1. Na2Si2O5 glass, reaction Na-O + NH3 → Na-NH2 + H-O of one molecule with one Na-O bond, sodium–oxygen bond of 2.24 Å taken as representative, attacked sodium with 5 O neighbours, leaving oxygen bonded to 1 Si and 3 Na at 86°, 116° and 120° to the bond, in the product: r²SCAN+rVV10 (remark: a learned potential made the glass; other bonds change too; the attacked bond doesn't fully break) Na(attacked)–O(leaving) distance 2.43 Å, Na–N distance (attacked atom to the molecule's N) 2.26 Å, r(N_mol···H_transferred) 3.92 Å, distance between the leaving O and the transferred H 1.11 Å